First-principles data

monoclinic gallium oxide, O-site N adjacent to an O-site vacancy, charge +1, on the Ga site with 4 O at 1.84 to 1.87 Å, the O site with 4 Ga at 1.87 to 2.08 Å and the O site with 4 Ga at 1.87 to 2.08 Å by r2SCAN -> Bader charge of O (one atom 4.4 Å from the defect's centre) -1.30 e, Bader charge of Ga (one atom 4.7 Å from the defect's centre) 1.83 e, Bader charge of Ga (one atom 4.9 Å from the defect's centre) 1.90 e